Simulation summary

Pd2Ge/Si (111) | r2SCAN meta-GGA | interface energy per unit area -0.190 J/m^2
Pd/Ga2AsSb (110) | r2SCAN meta-GGA | interface energy per unit area -2.10 J/m^2
Ru/AlP (110) | r2SCAN meta-GGA | interface energy per unit area 1.17 J/m^2
In/BP (110) | r2SCAN meta-GGA | interface energy per unit area 1.37 J/m^2
PdSi on Ge(111) | r2SCAN meta-GGA | interface energy per unit area 0.615 J/m^2
Pd2Si/ZnSe (110) | r2SCAN meta-GGA | interface energy per unit area 1.31 J/m^2
IrGe/Si (100) | r2SCAN meta-GGA | interface energy per unit area -0.134 J/m^2
Ag/Ga2AsSb (110) | r2SCAN meta-GGA | interface energy per unit area 0.673 J/m^2
Zr5Si3/GaP (100) | r2SCAN meta-GGA | interface energy per unit area 0.117 J/m^2
W/InAs (100) | r2SCAN meta-GGA | interface energy per unit area 1.74 J/m^2
V3Si on Si(111) | r2SCAN meta-GGA | interface energy per unit area 0.815 J/m^2
Ag/Ta | r2SCAN meta-GGA | interface energy 0.917 J/m^2 | work of separation W_sep 2.56 J/m^2